* reaction Rh(MeCp)* → Rh* + (MeCp)* on Rh(100): optB88-vdW//rev-vdW-DF2 (remark: the same calculation in rev-vdW-DF2 missed its lab check; a ligand is bound by another atom than usual; an adsorbate's ring lies on the surface, and has nearly left its metal) energy barrier for the surface reaction from the adsorbed initial state 0.15 eV
* amorphous ternary oxide containing gallium and zinc in a mole ratio of 1 to 5, Zn atom (bonded to 3 O; 3.45 Å from the defect) at an O vacancy holding one H (charge -1; as H on metal; the missing O was bonded to 4 Zn; nearest metals Zn at 1.6 Å, Zn at 1.8 Å, Zn at 2.1 Å, Zn at 2.3 Å and Zn at 3.1 Å): DFT (r2SCAN) (remark: not checked against measurements; a learned potential made the glass; it may ionize in a larger cell; metals trap two of the electrons, and in HSE06 such forms are almost never as stable as charge +1; without the cell's charged background, about 0.2 eV higher per unit of positive charge; with the core hole its sign may differ) initial-state Zn 1s core-level shift (CLS) from the mean Zn binding energy in the defect-free film 0.77 eV, Zn 1s BE shift (initial state only, same atom, defective minus pristine) -0.03 eV
* alpha-Al2O3 [R-3c], interstitial Ni, net spin 1 μB at charge +1 and 0 μB at charge 0: DD-r2SCAN transition level ε(+/0) measured from the VBM 7.91 eV, transition level ε(+/0) measured down from the CBM 2.24 eV
* single Co adatom on the Co/Ta(110) surface alloy with 25% Co in the top layer: transition-state theory on PBEsol (remark: not checked against measurements; a lower route may have been missed; it's partly embedded in the top layer; functionals disagree on its spin; the added element's arrangement is assumed) per-path rate constant for hopping in the lowest-barrier direction at 25 °C 1.3e-11 s⁻¹, per-path rate constant for hopping in the lowest-barrier direction at 100 °C 7.2e-07 s⁻¹, per-path rate constant for hopping in the lowest-barrier direction at 250 °C 0.19 s⁻¹, per-path rate constant for hopping in the lowest-barrier direction at 400 °C 190 s⁻¹
* 2H-MoS2 [P63/mmc], Re on Mo's site next to interstitial H, 2H polytype, at the measured lattice, charge 0, atom: Re with 6 S at 2.33 to 2.87 Å, part of the defect: PBEsol ΔSCF on r2SCAN geometries (remark: such values missed their lab check, which had only other elements; the frozen core may make Re's shifts too large) Re 4f core-level shift with respect to Re_Mo in the +1 charge state -1.28 eV
* SiO2/Si(001) system with nitrogen incorporation, added Cl atom (bonded to 1 Si at 2.00 Å; 5.1 Å into the amorphous SiO2 from the interface) at a Si dangling bond (backed by three O) with added Cl (charge 0; 5.7 Å into the amorphous SiO2 from the interface) in a stack: hybrid DFT (HSE06) (remark: one small model of the interface) q_IAO(Cl) in the ground state -0.28 e
* bare tetragonal W2N(001), of the β-Mo2N type, ordered monolayer of the amine C8H19N (R-NH2 → RNH2*, R = octyl), 3.64 molecules per nm², 2 per cell: rev-vdW-DF2 number of tail bonds in the gauche conformation 0 per cell, avg. no. of bonds to substrate 1 per molecule, mean N_ads–W_surf bond length 2.27 Å
* amorphous ternary oxide containing indium and zinc in a mole ratio of 2 to 1, O atom (bonded to 1 In and 2 Zn; 1.71 Å from the defect) at interstitial H (charge +1; as a hydroxyl; nearest metals Zn at 2.5 Å, In at 2.6 Å, In at 2.6 Å, Zn at 2.7 Å and In at 2.8 Å): HSE06 on r2SCAN geometries (remark: such values missed their lab check; a learned potential made the glass) nuclear quadrupole coupling constant C_Q of ¹⁷O 4.87 MHz